Simulation summary

## HfZr2 (P6/mmm, #191)
DFT-r2SCAN results
elastic tensor component C11: 188 GPa
elastic tensor component C12: 68.1 GPa
elastic tensor component C13: 46.4 GPa
elastic tensor component C33: 235 GPa
elastic tensor component C44: 48.0 GPa

## Sr3CaSb2S (Immm, #71)
r²SCAN+rVV10 results
elastic tensor component C44: 17.8 GPa
elastic tensor component C55: 16.9 GPa
elastic tensor component C66: 17.1 GPa

## Mo6SbS8 (R-3)
DFT-r2SCAN results
elastic tensor component C11: 108 GPa
elastic tensor component C12: 56.4 GPa
elastic tensor component C13: 59.7 GPa
elastic tensor component C33: 237 GPa
elastic tensor component C44: 40.9 GPa
elastic tensor component C14: 17.1 GPa

## lanthanum nickel carbide (Amm2, #38)
DFT-r2SCAN results
elastic tensor component C44: 113 GPa
elastic tensor component C55: 81.1 GPa
elastic tensor component C66: 66.7 GPa

## novgorodovaite (Ca2(C2O4)Cl2·2H2O)
DFT-r2SCAN results
elastic tensor component C46: 0.6 GPa

## NiGaO3 (P-1, #2)
r²SCAN+U results
elastic tensor component C45: -6.7 GPa
elastic tensor component C46: 6.0 GPa
elastic tensor component C56: -9.5 GPa

## Bi6CoO8(SO4)2 (C2, #5)
r²SCAN+U results
elastic tensor component C11: 70.9 GPa
elastic tensor component C12: 27.3 GPa
elastic tensor component C13: 44.1 GPa
elastic tensor component C22: 89.6 GPa
elastic tensor component C23: 28.4 GPa
elastic tensor component C33: 115 GPa

## C22H28K2O14 (P-1)
r²SCAN+rVV10 results
elastic tensor component C11: 21.2 GPa
elastic tensor component C12: 19.7 GPa
elastic tensor component C13: 17.8 GPa
elastic tensor component C22: 46.8 GPa
elastic tensor component C23: 15.8 GPa
elastic tensor component C33: 53.1 GPa